Calculations on Sc4Sr3O9(10-17) in R3, no. 146 with DFT (r2SCAN) yield a γ_surf of 1.21 J m-2.
With r2SCANh, we obtain for Zn8ScO5(BO3)2(OH)3 in C2 (no spin) an E_f of -1.82 eV atom⁻¹.
Calculations on the (210) surface of B2 RhAl in Pm-3m with DFT (r2SCAN) yield a WF of 4.26 eV.
Calculations on GaCa3N3 in P63/m, no. 176 with r2SCAN+rVV10 yield a modulus of rigidity (G) of 59 GPa and a modulus of elasticity of 145 GPa.
Calculations on BiMg4Al3Cr4S16 in P2/m with hybrid DFT (HSE06) yield an average volume per atom of 19.6 Å3/atom.
With DFT (PBEsol), we obtain for DyCu2Ge2 in I4/mmm an average volume per atom of 16.2 Å3/atom.
With DFT (r2SCAN), we obtain for the (010) surface of CuHg2AlTe4 in Pmn21 a γ_surf of 0.16 J m-2.
Calculations on ZnNi4Ca in Cmmm, no. 65 with r2SCAN+rVV10 yield a magnetic moment per atom of 0.00 μ_B/atom.
Calculations on Ag2SiS3 in P21/c, no. 14 with the study of doping limits (r2SCAN+rVV10, against HSE06's band edges) yield an n-type doping limit below the conduction band minimum of 1.039 eV and a Fermi-level limit for hole doping, measured upward from the top of the valence band of 0.34 eV.
With r2SCAN+rVV10, we obtain for ordered AlSb0.5P0.5(112) in P-4m2, no. 115 a γ_surf of 0.82 J m-2.
With hybrid DFT (HSE06), we obtain for Cu2ZnSiS4 in Pc a theoretical E_gap of 3.05 eV. When Cu2ZnSiS4 (orthorhombic, wurtzite-derived, Pmn21) is measured, the band gap is 3.25 eV.
Calculations on Sr2PaO4 in Pbam with DFT (r2SCAN) yield an E_f of -3.39 eV atom⁻¹.